First-principles data

Q: What does r2SCAN+rVV10 give for La6AsP2Se3 (C2/m, monoclinic)?
A: The elastic constant C46 is -11.0 GPa.

Q: What does r2SCAN give for Ca2Mg12Ga7 (P-3, trigonal)?
A: The elastic constant C15 is 1.4 GPa.

Task: estimate the r2SCAN+rVV10 result for Sr2ZnBiSb (Cmc21, orthorhombic).
Answer: elastic constant C44 15.8 GPa, elastic constant C55 27.7 GPa and elastic constant C66 33.2 GPa

Task: estimate the r2SCAN result for La2Ga2Ge (Cmcm, orthorhombic).
Answer: elastic constant C44 45.7 GPa, elastic constant C55 66.3 GPa and elastic constant C66 42.5 GPa

Q: What does r2SCAN give for Nb2V3Ga (R-3m, rhombohedral)?
A: The elastic constant C11 is 261 GPa, the elastic constant C12 is 164 GPa, the elastic constant C13 is 121 GPa, the elastic constant C33 is 338 GPa, the elastic constant C44 is 82.0 GPa and the elastic constant C14 is 6.0 GPa.

Task: estimate the r2SCAN result for Mn4BiSb3 (Pmm2, orthorhombic).
Answer: elastic constant C11 97.9 GPa, elastic constant C12 31.5 GPa, elastic constant C13 47.0 GPa, elastic constant C22 64.9 GPa, elastic constant C23 31.9 GPa and elastic constant C33 98.3 GPa

Task: estimate the r2SCAN+rVV10 result for CdBeTe2 (Cm).
Answer: elastic constant C44 26.8 GPa, elastic constant C55 24.8 GPa, elastic constant C66 17.7 GPa, elastic constant C15 1.7 GPa, elastic constant C25 5.1 GPa and elastic constant C35 -8.1 GPa

Q: What does r2SCAN give for Pd4Ge (P-1)?
A: The elastic constant C11 is 218 GPa, the elastic constant C12 is 137 GPa, the elastic constant C13 is 142 GPa, the elastic constant C22 is 198 GPa, the elastic constant C23 is 132 GPa and the elastic constant C33 is 247 GPa.

Task: estimate the r2SCAN result for SrFePdAl5 (Imm2).
Answer: elastic constant C11 129 GPa, elastic constant C12 51.8 GPa, elastic constant C13 31.0 GPa, elastic constant C22 150 GPa, elastic constant C23 48.4 GPa and elastic constant C33 129 GPa

Task: estimate the r2SCAN result for PrNi2B2C (I4/mmm, tetragonal).
Answer: elastic constant C11 295 GPa, elastic constant C12 118 GPa, elastic constant C13 138 GPa, elastic constant C33 248 GPa, elastic constant C44 63.8 GPa and elastic constant C66 119 GPa

Q: What does r2SCAN give for CaAgIn6 (Cmmm)?
A: The elastic constant C11 is 55.3 GPa, the elastic constant C12 is 34.8 GPa, the elastic constant C13 is 46.8 GPa, the elastic constant C22 is 57.6 GPa, the elastic constant C23 is 25.1 GPa and the elastic constant C33 is 74.3 GPa.

Q: What does r2SCAN give for Y3Pt2Ge4 (C2/m)?
A: The elastic constant C44 is 51.8 GPa, the elastic constant C55 is 67.4 GPa, the elastic constant C66 is 48.1 GPa, the elastic constant C15 is -28.3 GPa, the elastic constant C25 is -24.4 GPa and the elastic constant C35 is -29.6 GPa.

Task: estimate the r2SCAN result for bismuth vanadium tetraoxide (BiVO4) (C2, monoclinic).
Answer: elastic constant C46 -4.8 GPa

Task: estimate the r2SCAN result for Ti3RhAl2N (Fd-3m, cubic).
Answer: elastic constant C11 347 GPa, elastic constant C12 104 GPa and elastic constant C44 109 GPa

Task: estimate the r2SCAN result for (O2)Zn2F5 (Cmmm).
Answer: elastic constant C11 126 GPa, elastic constant C12 74.3 GPa, elastic constant C13 62.2 GPa, elastic constant C22 145 GPa, elastic constant C23 48.1 GPa and elastic constant C33 136 GPa

Q: What does r2SCAN give for LaBiO2S (P3m1, trigonal)?
A: The elastic constant C11 is 155 GPa, the elastic constant C12 is 76.5 GPa, the elastic constant C13 is 77.0 GPa, the elastic constant C33 is 162 GPa, the elastic constant C44 is 50.0 GPa and the elastic constant C14 is -4.7 GPa.

Task: estimate the r2SCAN+rVV10 result for C20H20Cl2N2O4 (P-1).
Answer: elastic constant C24 -3.8 GPa, elastic constant C25 2.8 GPa, elastic constant C26 0.4 GPa, elastic constant C34 4.3 GPa, elastic constant C35 -1.3 GPa and elastic constant C36 0.8 GPa

Task: estimate the r2SCAN+rVV10 result for FrSbO3 (R-3).
Answer: elastic constant C15 5.0 GPa

Q: What does r2SCAN+rVV10 give for C12H8CdN8S2 (P-1)?
A: The elastic constant C11 is 32.9 GPa, the elastic constant C12 is 18.6 GPa, the elastic constant C13 is 12.2 GPa, the elastic constant C22 is 29.1 GPa, the elastic constant C23 is 16.6 GPa and the elastic constant C33 is 29.4 GPa.

Task: estimate the r2SCAN+rVV10 result for Dy(OH)2Cl (P21/m, monoclinic).
Answer: elastic constant C44 42.2 GPa, elastic constant C55 12.6 GPa, elastic constant C66 59.6 GPa, elastic constant C15 -17.7 GPa, elastic constant C25 9.6 GPa and elastic constant C35 -10.8 GPa

Q: What does r2SCAN+rVV10 give for Rb2TeSe2 (Cmc21)?
A: The elastic constant C44 is 10.6 GPa, the elastic constant C55 is 14.4 GPa and the elastic constant C66 is 8.7 GPa.

Q: What does r2SCAN+U give for perovskite gadolinium orthochromite?
A: The elastic constant C11 is 308 GPa, the elastic constant C12 is 126 GPa, the elastic constant C13 is 167 GPa, the elastic constant C22 is 358 GPa, the elastic constant C23 is 126 GPa and the elastic constant C33 is 320 GPa.

Task: estimate the r2SCAN+U result for AgNiF4 (P21/c).
Answer: elastic constant C46 -24.1 GPa

Q: What does r2SCAN+U give for BaLaBiNiO6 (P1)?
A: The elastic constant C24 is 2.1 GPa, the elastic constant C25 is -1.3 GPa, the elastic constant C26 is -0.3 GPa, the elastic constant C34 is 10.0 GPa, the elastic constant C35 is -1.4 GPa and the elastic constant C36 is -3.7 GPa.

Task: estimate the r2SCAN result for Sc5In2Sb (I4/mcm, tetragonal).
Answer: elastic constant C11 134 GPa, elastic constant C12 30.6 GPa, elastic constant C13 61.0 GPa, elastic constant C33 71.3 GPa, elastic constant C44 57.0 GPa and elastic constant C66 47.2 GPa

Task: estimate the r2SCAN result for Ca2Rh2Ge (C2/c, monoclinic).
Answer: elastic constant C11 134 GPa, elastic constant C12 59.5 GPa, elastic constant C13 75.1 GPa, elastic constant C22 102 GPa, elastic constant C23 55.7 GPa and elastic constant C33 130 GPa

Task: estimate the r2SCAN result for barysilite-type Pb3Si2O7.
Answer: elastic constant C11 33.2 GPa, elastic constant C12 13.3 GPa, elastic constant C13 33.0 GPa, elastic constant C33 113 GPa, elastic constant C44 20.6 GPa and elastic constant C14 -5.8 GPa

Task: estimate the r2SCAN result for La3PdIn5 (P-62m, hexagonal).
Answer: elastic constant C11 98.1 GPa, elastic constant C12 41.8 GPa, elastic constant C13 43.7 GPa, elastic constant C33 104 GPa and elastic constant C44 52.4 GPa

Q: What does r2SCAN+rVV10 give for RhSbS4 (C2/m, monoclinic)?
A: The elastic constant C46 is -8.4 GPa.

Q: What does r2SCAN give for GdCuOSe (P4/nmm, tetragonal)?
A: The elastic constant C11 is 185 GPa, the elastic constant C12 is 51.9 GPa, the elastic constant C13 is 59.0 GPa, the elastic constant C33 is 112 GPa, the elastic constant C44 is 27.6 GPa and the elastic constant C66 is 47.2 GPa.

Q: What does r2SCAN give for Hf6RuBi2 (P-62m, hexagonal)?
A: The elastic constant C11 is 192 GPa, the elastic constant C12 is 107 GPa, the elastic constant C13 is 81.5 GPa, the elastic constant C33 is 184 GPa and the elastic constant C44 is 78.2 GPa.

Task: estimate the r2SCAN result for CoNiGe (Pnma).
Answer: elastic constant C11 285 GPa, elastic constant C12 114 GPa, elastic constant C13 117 GPa, elastic constant C22 302 GPa, elastic constant C23 152 GPa and elastic constant C33 288 GPa